1. perovskite BaTiO3 with 3 Ca for Ba in 8 formula units, one quasi-random cell, stress-free, space group Pmm2: r2SCAN+rVV10 (remark: not checked against measurements) effective coordination number (ECoN) of Ba 11.8, largest deviation of Ba from its ideal lattice site 0.15 Å, average Ti–ligand bond length 1.937 Å, shortest nearest-neighbour bond length at Ti sites 1.813 Å, effective coordination number (ECoN) of Ti 5.3, largest deviation of Ti from its ideal lattice site 0.23 Å
2. a (110) superlattice of rock-salt SrO and BaO, 3 and 1 cation planes in turn, stress-free, space group Pmmm: r2SCAN+rVV10 (remark: not checked against measurements) effective coordination number (ECoN) of Ba 6, largest deviation of Ba from its ideal lattice site 0.00 Å, largest deviation of O from its ideal lattice site 0.11 Å
3. Ba-substituted Ruddlesden-Popper Sr₂TiO₄ (2 Ba on Sr sites per 4 f.u.), lowest arrangement found, stress-free, space group Pmma: r2SCAN+rVV10 (remark: not checked against measurements) effective coordination number (ECoN) of Ba 8.9, largest deviation of Ba from its ideal lattice site 0.06 Å, average Ti–ligand bond length 1.962 Å, shortest nearest-neighbour bond length at Ti sites 1.950 Å, effective coordination number (ECoN) of Ti 6, largest deviation of Ti from its ideal lattice site 0.08 Å
4. rutile-structured TiO₂ with Ba-for-Ti and F-for-O substitutions (1 and 2, respectively, per 16-f.u. supercell), lowest in energy of the arrangements tried, cell shape and volume relaxed, space group P1: r2SCAN+rVV10 (remark: not checked against measurements; the rutile cell is partly reconstructed; the rutile cell can't hold a distortion that may lower it) effective coordination number (ECoN) of Ba 6.2, largest deviation of Ba from its ideal lattice site 0.38 Å, largest deviation of O from its ideal lattice site 0.54 Å, largest deviation of F from its ideal lattice site 0.66 Å
5. HfO₂ in the tetragonal P42/nmc structure with Ba replacing 3.12% of the cations, charge-balanced by vacancies on 1.56% of the O sites, stress-free, Hf₃₁BaO₆₃ SQS supercell, one configuration: r2SCAN+rVV10 (remark: the tetragonal cell is distorted, and is tetragonal only on average) Ba effective coordination number 8.4, mean bond distance of Ba to its bonded neighbours 2.626 Å, Hf effective coordination number 6.7, mean bond distance of Hf to its bonded neighbours 2.137 Å, O effective coordination number 3.4, mean bond distance of O to its bonded neighbours 2.141 Å
6. polar o-ZrO₂ with 6.25% of the cations replaced by Ba and 3.12% of the O sites left vacant as compensation, (001) film, -2% biaxial strain, one Zr₃₀Ba₂O₆₂ SQS: r2SCAN+rVV10 Ba effective coordination number 6.7, mean bond distance of Ba to its bonded neighbours 2.597 Å, Zr effective coordination number 6.5, mean bond distance of Zr to its bonded neighbours 2.126 Å, O effective coordination number 3.2, mean bond distance of O to its bonded neighbours 2.126 Å
7. polar orthorhombic (Pca21) HfO2 with Ba on 3.12% of the cation sites and compensating vacancies on 1.56% of the O sites, clamped to the polar phase's (001) plane at -1% biaxial strain, in its own lowest orientation, one quasi-random Hf31BaO63 cell: r2SCAN+rVV10 Ba effective coordination number 6.9, mean bond distance of Ba to its bonded neighbours 2.581 Å, Hf effective coordination number 6.7, mean bond distance of Hf to its bonded neighbours 2.121 Å, O effective coordination number 3.3, mean bond distance of O to its bonded neighbours 2.121 Å
8. polar o-ZrO₂ with 3.12% of the cations replaced by Ba and 1.56% of the O sites left vacant as compensation, coherent with the (001) plane of the polar phase at -2% biaxial strain, in its own most stable orientation, one SQS supercell (Zr₃₁BaO₆₃): r2SCAN+rVV10 Ba effective coordination number 6.8, mean bond distance of Ba to its bonded neighbours 2.602 Å, Zr effective coordination number 6.6, mean bond distance of Zr to its bonded neighbours 2.142 Å, O effective coordination number 3.3, mean bond distance of O to its bonded neighbours 2.141 Å
9. ZrO₂ in the tetragonal P42/nmc structure with Ba replacing 9.38% of the cations, charge-balanced by vacancies on 4.69% of the O sites, stress-free, Zr₂₉Ba₃O₆₁ SQS supercell, one configuration: r2SCAN+rVV10 (remark: the tetragonal cell is distorted, and is tetragonal only on average) Ba effective coordination number 7.3, mean bond distance of Ba to its bonded neighbours 2.607 Å, Zr effective coordination number 6.6, mean bond distance of Zr to its bonded neighbours 2.150 Å, O effective coordination number 3.3, mean bond distance of O to its bonded neighbours 2.157 Å
10. Hf₀.₅Zr₀.₅O₂ in the tetragonal P42/nmc structure with Ba replacing 6.25% of the cations, charge-balanced by vacancies on 3.12% of the O sites, coherent with the (001) plane of the polar phase at +2% biaxial strain, in its own most stable orientation, one SQS supercell (Hf₁₅Zr₁₅Ba₂O₆₂): r2SCAN+rVV10 (remark: the tetragonal cell is distorted, and is tetragonal only on average) Ba effective coordination number 7.3, mean bond distance of Ba to its bonded neighbours 2.633 Å, Hf effective coordination number 6.2, mean bond distance of Hf to its bonded neighbours 2.125 Å, Zr effective coordination number 6.3, mean bond distance of Zr to its bonded neighbours 2.148 Å
11. Hf₀.₅Zr₀.₅O₂:Ba (3.12 cat%) in the monoclinic P21/c phase with compensating V_O on 1.56% of sites, stress-free, Zr₁₆Hf₁₅BaO₆₃ SQS supercell, one configuration: r2SCAN+rVV10 Ba effective coordination number 5.8, mean bond distance of Ba to its bonded neighbours 2.547 Å, Hf effective coordination number 6.6, mean bond distance of Hf to its bonded neighbours 2.125 Å, Zr effective coordination number 6.6, mean bond distance of Zr to its bonded neighbours 2.140 Å
12. Ba+Mo co-substituted HfO₂ with the tetragonal P42/nmc structure (cation-site fractions: 6.25% Ba, 6.25% Mo), stress-free, Hf₂₈Ba₂Mo₂O₆₄ SQS supercell, one configuration: r2SCAN+rVV10 (remark: the tetragonal cell is distorted, and is tetragonal only on average) Ba effective coordination number 7.9, mean bond distance of Ba to its bonded neighbours 2.556 Å, Hf effective coordination number 6.5, mean bond distance of Hf to its bonded neighbours 2.134 Å, Mo effective coordination number 4.2, mean bond distance of Mo to its bonded neighbours 1.815 Å
13. Hf₀.₅Zr₀.₅O₂:Ba (3.12 cat%) in the monoclinic P21/c phase with compensating V_O on 1.56% of sites, coherent with the (111) plane of the polar phase at +3% biaxial strain, in its own most stable orientation, one SQS supercell (Zr₁₆Hf₁₅BaO₆₃): r2SCAN+rVV10 Ba effective coordination number 6.2, mean bond distance of Ba to its bonded neighbours 2.582 Å, Hf effective coordination number 6.6, mean bond distance of Hf to its bonded neighbours 2.127 Å, Zr effective coordination number 6.6, mean bond distance of Zr to its bonded neighbours 2.141 Å
14. anatase TiO₂ co-doped with 1 Ba substituting for Ti and 2 interstitial H per 16 formula units, lowest in energy of the arrangements tried, cell shape and volume relaxed, space group C2: r2SCAN+rVV10 (remark: not checked against measurements) effective coordination number (ECoN) of Ba 6, largest deviation of Ba from its ideal lattice site 0.26 Å, largest deviation of O from its ideal lattice site 0.99 Å, average H–ligand bond length 0.971 Å, shortest nearest-neighbour bond length at H sites 0.971 Å, effective coordination number (ECoN) of H 1
15. Ca-substituted perovskite BaZrO₃ (6 Ca on Ba sites per 8 formula units), one special quasirandom structure, stress-free, space group P42mc: r2SCAN+rVV10 (remark: not checked against measurements) effective coordination number (ECoN) of Ba 9.6, largest deviation of Ba from its ideal lattice site 0.09 Å, average Zr–ligand bond length 2.097 Å, shortest nearest-neighbour bond length at Zr sites 2.059 Å, effective coordination number (ECoN) of Zr 5.9, largest deviation of Zr from its ideal lattice site 0.12 Å
16. superlattice of alternating (001) layers of perovskite SrTiO₃ and BaZrO₃, alternating 1 and 1 cation planes, zero stress, space group Pc: r2SCAN+rVV10 (remark: not checked against measurements) effective coordination number (ECoN) of Ba 10.8, largest deviation of Ba from its ideal lattice site 0.14 Å, average Ti–ligand bond length 1.931 Å, shortest nearest-neighbour bond length at Ti sites 1.858 Å, effective coordination number (ECoN) of Ti 4.9, largest deviation of Ti from its ideal lattice site 0.21 Å
17. perovskite BaTiO3 with 2 Ca for Ba in 8 formula units, one quasi-random cell, stress-free, space group P4mm: r2SCAN+rVV10 (remark: not checked against measurements) effective coordination number (ECoN) of Ba 11.8, largest deviation of Ba from its ideal lattice site 0.11 Å, average Ti–ligand bond length 1.948 Å, shortest nearest-neighbour bond length at Ti sites 1.826 Å, effective coordination number (ECoN) of Ti 5.4, largest deviation of Ti from its ideal lattice site 0.19 Å
18. Ba-substituted perovskite SrTiO₃ (4 Ba on Sr sites per 8 formula units), one quasi-random cell, (001) film clamped to the lattice of SrMoO3, space group Cc: r2SCAN+rVV10 (remark: not checked against measurements; for one orientation of the dopants) effective coordination number (ECoN) of Ba 11.9, largest deviation of Ba from its ideal lattice site 0.08 Å, average Ti–ligand bond length 1.955 Å, shortest nearest-neighbour bond length at Ti sites 1.870 Å, effective coordination number (ECoN) of Ti 5.6, largest deviation of Ti from its ideal lattice site 0.16 Å
19. perovskite SrTiO3 with 4 Ba for Sr in 8 formula units, one quasi-random cell, (111) film at +2% biaxial strain, space group Cc: r2SCAN+rVV10 (remark: not checked against measurements; for one orientation of the dopants) effective coordination number (ECoN) of Ba 11.8, largest deviation of Ba from its ideal lattice site 0.11 Å, average Ti–ligand bond length 1.949 Å, shortest nearest-neighbour bond length at Ti sites 1.861 Å, effective coordination number (ECoN) of Ti 5.2, largest deviation of Ti from its ideal lattice site 0.21 Å